HSE06-D3(BJ)//r2SCAN+rVV10 gives the reaction BuSH → SBu* + H* (by S-H scission, opening one of the surface's Si-O bonds; BuSH = butanethiol) on α-cristobalite SiO2(101) at a coverage of 4.9 Cl nm⁻² (A = 1.63 nm² per cell) (remark: r2SCAN+rVV10 missed its lab check on barriers; a lower path may exist) a surface reaction barrier starting from the adsorbed state of 2.07 eV and an apparent barrier (transition state vs. separated reactants) of 1.59 eV.